Simulation summary

PET-OMat-S (machine-learned potential) run on hafnium aluminum germanide (Hf₄AlGe) [I422] finished: energy of mixing ΔE_mix (reference states: Hf₂Ge and Hf₂Al, both in space group I4/mcm) = -29.78 meV/atom